Simulation summary

[r²SCAN] non-polar orthorhombic (Pbcn) HfO2 with Al on 6.25% of the cation sites and compensating vacancies on 1.56% of the O sites, clamped to the polar phase's (111) plane at +3% biaxial strain, in its own lowest orientation, one quasi-random Hf30Al2O63 cell (remark: not checked against measurements): energy relative to the monoclinic film = 24.8 meV per formula unit
[r2SCAN+rVV10//rev-vdW-DF2] CHCHCHCHCH* dissociation to CHCHCHCHC* + H* at the (10-11) surface of ruthenium (remark: not checked against measurements): reaction energy (each species adsorbed separately) = -0.77 eV
[r²SCAN] an extra Mg atom in porous organosilicate glass (SiCOH) with two methyl groups to three Si, charge 0, mean over cells' lowest sites (remark: the glass is a bond-switching model): Bader charge of Mg = 1.69 e, net spin moment = 0 μB
[ωB97X-D3(BJ)] transition state of the gas-phase reaction Ru(C2H5)Cp(CO) + Si(CH3)(OSiH3)3 → Ru(Si(OSiH3)3)(C2H5)(CH3)Cp(CO), singlet path; second reactant: a molecular model of a methyl; surface modeled: a low-k organosilicate (remark: another of the model's groups binds in the highest saddle, which may lie too low): magnitude of the imaginary frequency = 156 cm-1, Ru-H distance (additional bond between the two reactants) = 1.98 Å, Ru-H Mayer bond order (additional bond between the two reactants) = 0.16, total Hirshfeld charge on the first reactant's atoms = 0.17 e
[PBE0-D3(BJ)/SMD//B3LYP-D4] attack of HCl(aq) that breaks the Si–N bond of SiF3-N(SiH3)2 (a cluster representing silicon nitride), 3 extra explicit H2O, [preassociated etchant] = 1 M, associative mechanism (remark: this method missed its lab check; ωB97M-V's Si-N barriers are far below those from measured etch rates): Gibbs energy barrier at 25 °C (largest rise from the reactants or any minimum reached first) = 57.7 kJ/mol, log10 of the Eyring rate per bond in s⁻¹ (25 °C, 1 mol/L of preassociated etchant) = 2.7
[r²SCAN] a-InGaZnO (In:Ga:Zn = 3:1:1), In atom (neighbours O at 2.11, 2.13, 2.16, 2.16, 2.17 and 2.33 Å; nearest metal Zn at 3.11 Å; 2.46 Å from the defect) at interstitial H (charge +1; as a hydroxyl; nearest metals In at 2.4 Å, In at 2.5 Å, In at 2.6 Å, Ga at 3.1 Å and In at 3.1 Å) (remark: not checked against measurements; a learned potential made the glass; without the cell's charged background, about 0.2 eV higher per unit of positive charge; with the core hole its sign may differ): initial-state In 1s binding-energy shift (relative to its element's mean in the defect-free film) = 0.01 eV, initial-state In 1s binding-energy shift (relative to the same atom without the defect) = 0.44 eV
[r2SCAN on HSE06 geometries] α-Al2O3 in No. 167, V_O-F_O, charge 0, spin 1/2, about C1 symmetry, nucleus: Al with 5 O at 1.88 to 2.01 Å, 2.71 Å from the atom with the most spin: quadrupole coupling eQVzz/h of ²⁷Al = -6.72 MHz, net spin on the atom (in its Voronoi cell) = 0.191 electrons
[RPBE + harmonic transition-state theory on rescaled r2SCAN geometries and vibrations] Al2Pt in No. 225, C_i migration (remark: not checked against measurements; a lower, broken-up form of the interstitial isn't counted): log10 of the diffusivity in m²/s (100 °C) = -18.5, log10 of the diffusivity in m²/s (400 °C) = -13.1, log10 of the diffusivity in m²/s (800 °C) = -10.6, activation energy of diffusion (Arrhenius slope at 400 °C) = 0.91 eV, log10 of the diffusion prefactor D0 in m²/s (400 °C) = -6.3
[r²SCAN] amorphous ternary oxide containing indium and gallium in a mole ratio of 3 to 1, In atom (bonded to 5 O; 3.41 Å from the defect) at an O vacancy (charge +2; the missing O was bonded to 1 In and 2 Ga; nearest metals Ga at 2.1 Å, In at 2.3 Å, Ga at 2.8 Å, In at 3.4 Å and Ga at 3.4 Å) (remark: such values missed their lab check, which had only other elements; a learned potential made the glass; includes a lasting rearrangement of the glass): quadrupole coupling C_Q of ¹¹⁵In = -144 MHz, field-gradient asymmetry η = 0.69
[r2SCAN-D4//ωB97X-D3(BJ)] reactant-side complex along the gas-phase abstraction path from In(CH3)3 + CH3 to In(CH2)(CH3)2 + CH4, multiplicity: doublet (remark: not checked against measurements): enthalpy at 298 K relative to the separated reactants = -21.6 kJ/mol
[rev-vdW-DF2//r2SCAN+rVV10] OH-terminated amorphous TiO2 (4.1 OH nm⁻²), HfCl4 adsorbed on a full inhibitor layer of ethanol (bound by EtOH + OH* → C2H5O* + H2O; 4.1 per nm²), less one molecule per cell,, 1.46 nm² periodic slab model (remark: not checked against measurements; includes a rearrangement of the surface; one patch of a glass that a learned potential made): molecular adsorption energy (negative if bound) = -1.73 eV
[binary-encounter-Bethe (BEB) theory on Hartree-Fock orbitals with an ωB97M-V threshold] gaseous Mo(CO)3, name: tricarbonylmolybdenum (remark: not checked against measurements; Hartree-Fock's electronic state may differ from DFT's): total electron-impact ionization cross section at 70 eV = 13.9 Å², total electron-impact ionization cross section at 100 eV = 13.9 Å², total electron-impact ionization cross section at 200 eV = 11.6 Å², total electron-impact ionization cross section at 500 eV = 7.08 Å², total electron-impact ionization cross section at 1000 eV = 4.37 Å²
[HISS] monoclinic HfO2 in P21/c, interstitial Ta, net spin 1 μB at charge +2 and 0 μB at charge +1 (remark: such barriers missed their lab check, and real ones can be far lower): classical capture barrier from the configuration-coordinate curves (electron capture at charge +2) = 0.32 eV, Marcus capture barrier (electron capture at charge +2) = 0.25 eV
[HSE] a Si dangling bond (backed by three O) with added NH2 near the interface of SiO2 on the polar faces of 4H-SiC, 4.6 Å into the amorphous SiO2 from interface 1, the Si face, (0001), of 4H-SiC against SiO2 (remark: one site in one model; the site was built around H, so may be tight; a lower structure may be missing; not checked against measurements): passivation reaction energy (negative if exothermic) exchanging atoms with N2 molecules and H2 molecules (Fermi level at mid-gap of 4H-SiC) = -2.88 eV, passivation reaction energy (negative if exothermic) from NH3, releasing 1/2 H2 (Fermi level at mid-gap of 4H-SiC) = -1.77 eV
[B2GP-PLYP-D3(BJ)//ωB97X-D3(BJ)] gas-phase ion-pair formation e⁻ + PMe2(NEt2) → PMe(NEt2)⁺ + CH3⁻ + e⁻ (remark: not checked against measurements): thermochemical threshold energy at 0 K = 8.87 eV
[r2SCAN+rVV10] wurtzite GaN with Ca on 16.7% of the cation sites and Ge on 16.7% of the cation sites, stress-free, one quasi-random Ga32Ca8Ge8N48 cell (remark: not checked against measurements): static permittivity perpendicular to c (at fixed strain) = 10.70, static permittivity along c (at fixed strain) = 11.67
[PBEsol ΔSCF on HSE06 geometries] (001)-oriented monoclinic HfO2 on amorphous SiO2, O atom (bonded to 2 Hf at 1.92 to 1.94 Å with an angle of 154°; 0.6 Å into the monoclinic HfO2 from the interface) in a stack (remark: atoms' shifts narrowly missed their lab check; one small model of the interface): core-level O 1s binding-energy shift (relative to the mean line inside the monoclinic HfO2) = -0.62 eV, initial-state part of the O 1s shift (relative to the mean line inside the monoclinic HfO2) = -0.71 eV, final-state (screening) part of the O 1s shift (relative to the mean line inside the monoclinic HfO2) = 0.09 eV
[HSE06 (partly with r2SCAN force constants) + T-matrix and Boltzmann transport] beta-Ga2O3 in No. 12, La_Ga, 1 × 10²⁰ charge-neutral defects per cm³ on octahedral gallium sites (remark: the same calculation in r2SCAN missed its lab check; the longest shear waves are probably too slow): mean phonon-defect scattering rate from the mass change alone (1 THz) = 0.086 ns⁻¹
[r²SCAN] amorphous InGaZnO4, Zn atom (bonded to 4 O; to 5 O without the defect; 2.58 Å from the defect) at an O vacancy (charge +2; the missing O was bonded to 1 In and 3 Zn; nearest metals Zn at 2.0 Å, Zn at 2.1 Å, In at 2.3 Å, Zn at 2.6 Å and In at 3.2 Å) (remark: not checked against measurements; a learned potential made the glass; without the cell's charged background, about 0.2 eV higher per unit of positive charge; with the core hole its sign may differ): initial-state Zn 1s binding-energy shift (relative to its element's mean in the defect-free film) = 0.14 eV, initial-state Zn 1s binding-energy shift (relative to the same atom without the defect) = 0.07 eV
[PBEsol on r2SCAN geometries] TiSi2 in No. 70, vacancy-mediated hafnium diffusion, on the Ti sublattice, in a pair with one Ti vacancy, cell setting with a < b < c (remark: not checked against measurements): solute-vacancy binding energy (positive if they attract) = 0.06 eV
[r2SCAN+rVV10] Cr adatom on free-standing 1H-MoTe2 monolayer with a Mo monovacancy, at the relaxed adatom position (remark: this method missed its lab check): distance from the sheet's mid-plane = 2.73 Å
[HSE] bixbyite In2O3 in No. 206, N_O-Ge_In, charge +1, spin 1/2, on the In site with 6 O at a mean 2.18 Å, about C1 symmetry, nucleus: O with 1 Ge at 1.98 Å and 3 In at 2.26 to 2.29 Å, 2.64 Å from the atom with the most spin (remark: this charge is never the stable one): principal ¹⁷O hyperfine value (smallest in size) = -6.40 MHz, principal ¹⁷O hyperfine value (middle in size) = -6.80 MHz, principal ¹⁷O hyperfine value (largest in size) = -43.3 MHz, core-polarization part of the isotropic ¹⁷O hyperfine coupling = 10.1 MHz
[GGA-PBEsol] Nb_4 cluster on 1L-WSe2, minimum-energy configuration found, non-reacted with the surface (remark: the same calculation in r2SCAN+rVV10 missed its lab check; the program warned about an electronic state): binding energy per atom against free atoms (positive if bound) = 4.73 eV
[LDA] antiparallel bilayer HfSe2 sliding from AbC AcB to AbC BaC stacking, 4 GPa pressure applied perpendicular to the layers, first letter is the lowest site, anion sites in capitals (remark: not checked against measurements): lattice constant (fixed at the lone layer's) = 3.674 Å, change in the electrostatic potential step (vacuum above minus below) = -269.5 mV, switchable 2D polarization (half the magnitude of the change in the vertical dipole per area) = 1.193 pC/m, sliding barrier = 35.18 meV per unit cell, sliding barrier per area = 3.009 meV/Å², peak interlayer shear stress = 712 MPa
[LAK on r2SCAN geometries] a-InGaZnO (In:Ga:Zn = 1:4:1), O atom (neighbours Ga at 1.82 Å (which has 3 O), Zn at 1.94 Å (4 O), In at 2.14 Å (6 O); 2.84 Å from the defect) at an O vacancy (charge +1; the missing O was bonded to 3 Ga; nearest metals Ga at 1.7 Å, Ga at 2.0 Å, Ga at 2.1 Å, Ga at 2.8 Å and Ga at 3.4 Å) (remark: not checked against measurements; a learned potential made the glass; this form is never the stable one in HSE06): isotropic ¹⁷O hyperfine coupling = -55.0 MHz, principal ¹⁷O hyperfine value (smallest in size) = -44.3 MHz, principal ¹⁷O hyperfine value (middle in size) = -45.0 MHz, principal ¹⁷O hyperfine value (largest in size) = -75.9 MHz
[GGA-PBEsol] Heusler AlHfPd2 in No. 225 (remark: not checked against measurements; the lattice has imaginary phonons at 295 K in one or more functionals): product ρλ of resistivity and mean free path (constant mean free path) = 10.9 ×10⁻¹⁶ Ω m²
[r2SCAN+rVV10//rev-vdW-DF2] OH overlayer on Ir(211), periodic surface cell of 1.09 square nanometres (remark: at best metastable in rev-vdW-DF2; lies above a mixture of thinner and denser layers in rev-vdW-DF2): mean formation energy per adsorbate (7.3 per nm², against H2O(g) and H2(g)) = -0.41 eV, mean formation energy per adsorbate (9.1 per nm², against H2O(g) and H2(g)) = -0.37 eV
[transition-state theory on r2SCAN+rVV10] clean (111) surface of copper, (cyclopentadienyl)tris(dimethylamido)hafnium adsorbed on a full inhibitor layer of 2,2,6,6-tetramethyl-3,5-heptanedione (enol) (bound by Hthd → C11H19O2* + ½ H2; 1.3 per nm²), A = 1.48 nm², P = 10 Pa (remark: not checked against measurements; the inhibitors move aside, over an unknown barrier; with estimated vibrations): log10 of the equilibrium fractional coverage by the intact molecule, ignoring reactions (250 °C) = -6.8
[rev-vdW-DF2] pristine (0001) facet of Co, ordered monolayer of the alkyne C6H10 (R-C≡CH → RCC* + ½ H2, R = butyl), areal density 4.76 nm⁻², 1-molecule supercell (remark: this kind of calculation missed its lab check; such tilts were far too large): tilt of the tails from the surface normal = 35 degrees
[PBEsol ΔSCF on r2SCAN+rVV10 geometries] pristine rhodium (111) substrate, Al atom (bonded to 3 C, and to 3 Rh of the surface) of intact adsorbed AlMe3, θ = 1.01 nm⁻² (remark: its lab check passed, but had no case like this; its calibration, in a metal, may not carry over): core-level Al 2p3/2 binding energy (from the Fermi level, calibrated to one measured line) = 72.68 eV
[optB88-vdW//rev-vdW-DF2] HF* on O-precovered Mo(110), 10.7 O nm⁻², periodic surface cell of 1.12 square nanometres (remark: the same calculation in rev-vdW-DF2 missed its lab check on clean surfaces; the layer has a lower arrangement that the search missed): adsorption energy (negative if bound) = -0.44 eV, change in adsorption energy from the clean surface (positive if weaker) = -0.12 eV
[r2SCAN+rVV10] one Li atom on suspended single-layer 1H-MoS2 with two adjacent S2 double vacancies, each an empty column (remark: this method missed its lab check): binding energy (at its deepest site, against the free atom, positive if bound) = 3.01 eV, energy relative to the free atom (at the transition state for passing through) = -0.55 eV, energy relative to bulk Li (at its deepest site) = -1.39 eV, energy relative to bulk Li (at the transition state for passing through) = 1.07 eV, energy relative to an adatom on the pristine sheet (at its deepest site) = -1.11 eV, energy relative to an adatom on the pristine sheet (at the transition state for passing through) = 1.36 eV